Calculated properties

* TaPb2YO6 (Pmm2): r2SCAN (remark: doubtful) direction-averaged hole mass m_h (harmonic mean) 0.683 m_e
* NbCuO3 (R3c): r2SCAN (remark: doubtful) direction-averaged hole mass m_h (harmonic mean) 2.293 m_e
* Ba2InTaO6 (P4/mmm), -0.5% biaxial strain in the (110) plane: PBE (remark: doubtful) direction-averaged hole mass m_h (harmonic mean) 0.641 m_e
* HfGe2Si3N8 (C2): rSCAN (remark: doubtful) direction-averaged hole mass m_h (harmonic mean) 1.586 m_e
* Ti3HfO8 (R-3m): PBEsol direction-averaged hole mass m_h (harmonic mean) 0.643 m_e
* B2Te3 (R-3c): rev-vdW-DF2 direction-averaged hole mass m_h (harmonic mean) 0.340 m_e
* Ba3HfTi2O9 (Amm2), +2% uniaxial strain along [001]: PBEsol (remark: doubtful) direction-averaged hole mass m_h (harmonic mean) 1.591 m_e
* GeTiO4 (P312), -0.5% biaxial strain in the (0001) plane: AM05 (remark: doubtful) direction-averaged hole mass m_h (harmonic mean) 2.401 m_e